Calculations on the gas-phase dissociation Pd(allyl)F⁺ → Pd(allyl)⁺ + F with ωB97M-V//ωB97X-D3(BJ) (remark: not checked against measurements) yield a dissociation energy D_0 of 1.84 eV. Calculations on Pca2₁ Hf0.5Zr0.5O2 with 6.25% C on the cation sites (0 GPa, Hf15Zr15C2O64 quasirandom supercell, single configuration, single domain, 1-axis on the long axis, 3-axis on the polarization vector as defined from cubic fluorite) with HSE06 (remark: not checked against measurements) yield a piezoelectric coefficient d33 of -0.1 pm/V, a piezoelectric coefficient d31 of -4.3 pm/V, a piezoelectric coefficient d32 of -1.9 pm/V, a piezoelectric coefficient d15 of -4.1 pm/V, a piezoelectric coefficient d24 of 5.1 pm/V and a film piezoelectric modulus d33,f under substrate clamping, along c of -1.81 pm/V. With rev-vdW-DF2, we obtain for atomic Cl on the Si-terminated CoSi2(111) surface (2.0 Cl atoms/nm², most stable site) a frequency ν of the softest of the three localized Cl modes with the host held fixed of 60 cm⁻¹, a second lowest of the three Cl normal-mode frequencies in a rigid host of 75 cm⁻¹ and a frequency ν of the stiffest of the three localized Cl modes with the host held fixed of 313 cm⁻¹. Calculations on the removal of one oxygen atom from an isolated Zr(O)H2 molecule to leave ZrH2 with PBE0-D3(BJ)//ωB97X-D3(BJ) (remark: not checked against measurements) yield a D_0 of 7.67 eV. With HSE06, we obtain for Fe on Si's site in 4H-SiC (space group P63mc) (4H polytype, charge +2, spin 1, on the hexagonal site of Si, about C3v symmetry, nucleus: Si with 4 C at 1.87 to 1.93 Å, 3.11 Å from the atom with the most spin, mean of 3 alike) (remark: may be spin-contaminated; the isotropic part lacks core polarization) a ²⁹Si principal hyperfine coupling constant (smallest in magnitude) of -8.09 MHz, a median-magnitude eigenvalue of A(²⁹Si) of -8.87 MHz and a largest-magnitude principal value of the ²⁹Si hyperfine tensor of -12.0 MHz. With transition-state theory on optB88-vdW//r²SCAN+rVV10, we obtain for the reaction [C2H3O2]* + HfCp2Cl2 → Cl* + [C2H3O2]Hf(C5H5)2Cl* (HfCp2Cl2 = dichlorobis(cyclopentadienyl)hafnium) at a full inhibitor layer of acetic acid (bound by AcOH + OH* → C2H3O2* + H2O; 6.7 per nm²), less one molecule per cell, on amorphous HfO2 surface bearing 6.7 OH groups per nm² (supercell area 1.19 nm², p_gas = 10 Pa) (remark: not checked against measurements; an unconfirmed saddle; one patch of a glass that a learned potential made; with estimated vibrations) a log10[k(250 °C)/s⁻¹] for the adsorbed precursor state reacting of 1.1. Calculations on an O atom (bonded to 1 In, 2 Ga and 1 Zn; 3.34 Å from the defect) at an O vacancy holding two H (charge +2; as one H on metal and a hydroxyl; the missing O was bonded to 1 Ga and 3 Zn; nearest metals Ga at 1.7 Å, Zn at 2.1 Å, Zn at 2.2 Å, Zn at 2.7 Å and Ga at 3.0 Å) in amorphous In-Ga-Zn-O (In:Ga:Zn = 1:3:2) with r²SCAN (remark: such values missed their lab check; a learned potential made the glass; includes a lasting rearrangement of the glass) yield a ¹⁷O C_Q of 3.64 MHz and a quadrupole asymmetry parameter η of 0.21. With r²SCAN+rVV10, we obtain for the reaction H(g) + Cl* → HCl(g) (abstraction by a radical) at a surface Ge atom on Cl/Ge(001)-(2×1) (2.56 nm² surface cell) (remark: this method missed its lab check on barriers) a forward reaction barrier from the adsorbed state of 0.08 eV, an apparent barrier referenced to separated reactants of 0.00 eV, a barrier for the back reaction of the adsorbed products of 1.17 eV and an energetic span δE, max(Ej − Ei) with state j after state i, desorption included of 0.24 eV.